DFT results

Formula & Space group & Case & Theory & Remark & Result \\
\hline
bixbyite In2O3 & Ia-3 & Al on In's site, charge +1, spin 1/2, on the In site with 6 O at a mean 2.19 Å, about C2 symmetry, nucleus: Al with 6 O at 1.93 to 2.00 Å, part of the defect, 1.93 Å from the atom with the most spin & DFT-HSE06 & - & net spin on the atom (in its Voronoi cell) -0.012 electrons; net s spin on the atom (in its PAW sphere) -0.004 electrons; net p spin on the atom (in its PAW sphere) -0.005 electrons; net d spin on the atom (in its PAW sphere) -0.002 electrons \\
SiCl$_{3}$OH(a) → SiCl$_{2}$OH(a) + Cl(a) on the Si-terminated (110) face of Mo$_{3}$Si & - & - & rev-vdW-DF2 & DFT didn't follow the whole path & Si-Cl distance in the transition state (breaking bond) 2.12 Å; magnitude of the transition state's imaginary frequency (rigid slab) 73 cm-1; net Bader charge on the adsorbate in the transition state -0.19 e; zero-point correction to the forward barrier 0.00 eV \\
bare NiAl(110) surface & - & surface Ni atom (bonded to 6 Al and 4 Ni, and to C of the adsorbate; level with the adsorbate-free surface's top heavy atom) beside intact adsorbed hexafluoroacetylacetone (enol), coverage 1.08 per nm² & r2SCAN on r2SCAN+rVV10 geometries & - & Bader charge of Ni (ground state) -1.25 e; Bader charge of Ni (with the core hole, counting its charge) -0.55 e \\
aqueous-phase hydrolysis of the Ge-Si linkage by water in the GeHF$_{2}$-SiH$_{3}$ cluster representing SiGe & - & 3 further explicit waters, in pure water, an alternative to the lowest path found, associative path & r2SCAN-D4/SMD//B3LYP-D4 & this method missed its lab check; rough, as a constrained structure stands in for a saddle; ωB97M-V's barriers for Ge and SiGe are far above those from measured etch rates & Gibbs energy barrier at 25 °C (largest rise from the reactants or any minimum reached first) 162.3 kJ/mol \\
gas-phase dissociative electron attachment e⁻ + MoO2Cl2(NHMe2) → MoO2Cl2⁻ + HNMe2 & - & - & r2SCAN-D4//ωB97X-D3(BJ) & not checked against measurements & thermochemical threshold energy at 0 K -1.49 eV \\
zincblende gallium arsenide & F$\bar{4}$3m, cubic & complex formed by a Ga-site vacancy and H at an interstitial site, charge -1, spin 1/2, about Cs symmetry, nucleus: Ga with 4 As at 2.43 to 2.48 Å, 2.43 Å from the atom with the most spin, mean of 2 alike & r2SCAN on HSE06 geometries & probably depends on the cell's size & net spin on the atom (in its Voronoi cell) 0.006 electrons \\
zirconium silicate (ZrSiO$_{4}$) & I4$_{1}$/amd, tetragonal & diffusion of interstitial As, path: the lowest for long-range travel along one line, charge -1 & DFT-HSE06 & a rival form or path lies close; not checked against measurements & migration volume (positive if pressure raises the barrier) 2.7 Å³; slope of the migration barrier with tensile biaxial strain in the (001) plane -88 meV/%; slope of the migration barrier with tensile strain under uniaxial stress along [100] -42 meV/% \\
cyclo[C(CH$_{2}$)CCHCHCH]* → cyclo[C(CH)CCHCHCH]* + H* on Pt(111) & - & - & RPBE//rev-vdW-DF2 & not checked against measurements & reaction energy (each species adsorbed separately) 0.20 eV \\
beta-silicon nitride & P6$_{3}$/m, hexagonal & complex formed by Mg substituting for Si and O at an interstitial site, in its lowest form at each charge & DFT-HSE06 & the supercell may bias an open shell's anisotropy; not checked against measurements & change in formation energy at a hydrostatic volume change of -1.5% (charge -1, Fermi level at the valence band top) 294 meV; change in formation energy at a hydrostatic volume change of +1.5% (charge -1, Fermi level at the valence band top) -296 meV; change in formation energy at -2% biaxial strain in the (001) plane (charge -1, Fermi level at the valence band top) 479 meV; change in formation energy at +2% biaxial strain in the (001) plane (charge -1, Fermi level at the valence band top) -541 meV; change in formation energy at -1% strain under uniaxial stress along [100] in the most favourable orientation (charge -1, Fermi level at the valence band top) 50 meV; change in formation energy at +1% strain under uniaxial stress along [100] in the most favourable orientation (charge -1, Fermi level at the valence band top) -105 meV \\
O in an interstitial site at the commensurate RuAl(110)/TiN(111) interface with N termination on the TiN side & - & most stable interstitial site, one solute atom per 1.64 nm², matched at 13:21 surface cells, rotated by 11.3°, TiN strained by 1.7% and -1.2% & DFT-r2SCAN & not checked against measurements; an idealized interface, with no sites tried inside the TiN & segregation energy from an interstitial site in bulk RuAl (negative if bound) -0.61 eV \\
gaseous SiH2(SH)⁺ & - & singlet, cation of: dihydrido(sulfanyl)silicon & ωB97X-D3(BJ) & - & Si-H distance (center to ligand) 1.466 Å; Si-S distance 2.019 Å; H-Si-H angle 122 degrees; smallest H-Si-S angle 117 degrees; largest H-Si-S angle 121 degrees \\
3C-SiC & F-43m & Ni on Si's site, net spin 2 μB at charge 0 and 3 μB at charge -1 & HSE06 + one-dimensional multiphonon theory & other routes probably dominate; such values missed their lab check badly, and real capture can be far faster & direct multiphonon capture cross-section at 300 K (electron capture at charge 0) 2.2e-20 cm²; direct multiphonon capture cross-section at 150 K (electron capture at charge 0) 1.6e-20 cm²; direct multiphonon capture cross-section at 450 K (electron capture at charge 0) 4.8e-20 cm²; direct multiphonon capture coefficient at 300 K (electron capture at charge 0) 4.5e-13 cm³/s; activation energy of the capture cross-section near 300 K (electron capture at charge 0) 0.03 eV \\
ionizing collision of an electron with a free WH$_{2}$Cl$_{2}$ molecule producing WH$_{2}$Cl + Cl⁺ + 2e & - & - & B2GP-PLYP-D3(BJ)//ωB97X-D3(BJ) & not checked against measurements & thermochemical threshold energy at 0 K 17.41 eV \\
free-standing (110) slab of polar orthorhombic (Pca21) ZrO$_{2}$ with 8 cation layers & - & polar axis c, with 2 H2O taken up on each face per 37 Å² cell & one-shot HSE06 on r2SCAN+rVV10 orbitals and geometries & the same calculation in r2SCAN+rVV10 missed its lab check & surface energy (mean of both faces, relative to the crystal and free H2O at 0 K) 0.07 J/m²; energy change from the bare film (per H2O taken up, negative if favorable) -1.699 eV \\
aqueous reaction Si(OCH$_{3}$)$_{2}$(CH$_{2}$CH$_{2}$CH$_{3}$)-OCH$_{3}$ + OH⁻ (Si–O bond scission) & - & 3 further explicit waters, etchant at 1 mol/L, associative path & LC-ωPBE-D3(BJ)/SMD//B3LYP-D4 & this method missed its lab check; the change with temperature is unreliable & log10 of the Eyring rate per bond in s⁻¹ (80 °C, 1 mol/L of etchant) -1.9 \\
amorphous mixed oxide of indium, gallium and zinc in the atomic proportions 1:1:2 & - & O atom (bonded to 2 In and 2 Zn; 3.18 Å from the defect) at interstitial H (charge -1; as H on metal; nearest metals Zn at 1.7 Å, Zn at 1.8 Å, Ga at 2.2 Å, Zn at 2.9 Å and Zn at 3.1 Å) & LAK on r2SCAN geometries & such values missed their lab check; a learned potential made the glass; usually not the lowest form at this charge; includes a lasting rearrangement of the glass & quadrupole coupling C_Q of ¹⁷O 1.63 MHz \\